Simulation summary

At the PET-OMAD-S (machine-learned potential) level, Zr2VN3 (space group P-3m1) shows an atomic volume of 10.6 Å^3/atom.

According to r2SCAN+rVV10, rhombohedral In4 S3 Se1 (space group R3m) has a heat of formation of -0.72 eV/atom.